Computed values

According to PBE, the (11-20) surface plane of LaNiSnH2 (P63/mmc, #194) (8.9 Å slab) has a work function of 3.90 eV. According to LDA, the (110) surface plane of CrS2 (I-42d, #122) (7.2 Å slab) has a net moment of 0.67 μB per atom. At the SevenNet-l3i5 (machine-learned potential) level, GeCSi6 (Cm) shows a volume of 18.4 Å³ per atom. At the PBE level, the (001) surface plane of Ta2NbGe4Si2 (C222, #21) (13.4 Å slab) shows a work function of 4.35 eV. According to PBE, Sb-site Ge (4-fold site) in clinocervantite (SbO2) (sublattice concentration 1/12) has a theoretical gap between filled and empty levels of 0.942 eV. According to PBE, Sc-site Fe in ScBiO3 (R3c, #161) (sublattice concentration 1/6) has a substitution energy of 6.00 eV. At the HSE06@PBE level, SnPb3O4 (I4mm, #107) shows a theoretical band gap of 1.51 eV. According to PBE, YCo2B2 (I4/mmm, #139) has a density of states within about 0.4 eV of the Fermi level of 0.382 states/eV per atom.